Computed values

At the vdW-DF-cx level, HfTiAg in P4/nmm shows an electronic DOS in a window of about ±0.2 eV centered on the Fermi energy of 0.505 states/eV per atom.
At the optPBE-vdW level, Pt3Sn in P63/mmc (at the lattice parameters of Ni3Sn) (remark: doubtful) shows an electronic DOS in a window of about ±0.2 eV centered on the Fermi energy of 0.418 states/eV per atom.
At the DFT-LDA level, YPt3B2 in P6/mmm shows an electronic DOS in a window of about ±0.2 eV centered on the Fermi energy of 0.591 states/eV per atom.
At the DFT (PBEsol) level, La4Ti2MgZnN2 in I4/mmm shows an electronic DOS in a window of about ±0.2 eV centered on the Fermi energy of 0.962 states/eV per atom, a degree of spin polarisation around E_F of 13.98 %, a shear modulus (VRH average) of 42.30 GPa, an isotropic Young's modulus in the Voigt–Reuss–Hill (VRH) scheme of 106.8 GPa, a single-crystal elastic constant C11 of 95.19 GPa and a single-crystal elastic constant C12 of 57.50 GPa.
At the DFT (PBEsol) level, AuSb2 in Pnnm shows an electronic DOS in a window of about ±0.2 eV centered on the Fermi energy of 0.467 states/eV per atom.
According to DFT-LDA, Ga4NP2Sb in R3m (on the lattice of Ga4NP2As) has an electronic DOS in a window of about ±0.2 eV centered on the Fermi energy of 0.150 states/eV per atom.
According to DFT (PBEsol), YScCu6 in P4/mmm (at the lattice parameters of YScZn6) has an electronic DOS in a window of about ±0.2 eV centered on the Fermi energy of 0.630 states/eV per atom.
According to HSE12s, BaMg2In2 in I4/mmm has an electronic DOS in a window of about ±0.2 eV centered on the Fermi energy of 0.472 states/eV per atom.
According to hybrid DFT (HSE06), Ta2WSiC4 in P3m1 has an electronic DOS in a window of about ±0.2 eV centered on the Fermi energy of 0.351 states/eV per atom, a shear modulus (VRH average) of 71.43 GPa, an isotropic Young's modulus in the Voigt–Reuss–Hill (VRH) scheme of 194.5 GPa, a single-crystal elastic constant C11 of 348.6 GPa, a single-crystal elastic constant C12 of 155.4 GPa and a single-crystal elastic constant C13 of 171.0 GPa.
According to DFT (PBEsol), TaSi2 in Fddd (shear strain of +6.75% between the [100] and [001] directions) has an electronic DOS in a window of about ±0.2 eV centered on the Fermi energy of 0.328 states/eV per atom, a strain energy per atom of 27.88 meV per atom and a shear stress of 9.034 GPa.
According to TM, Ti2PtPd in Cmmm has an electronic DOS in a window of about ±0.2 eV centered on the Fermi energy of 1.085 states/eV per atom and an average electron speed at the Fermi level of 3.780 10⁵ m/s.
According to GAM, TaWMoP3 in R3 has an electronic DOS in a window of about ±0.2 eV centered on the Fermi energy of 0.447 states/eV per atom.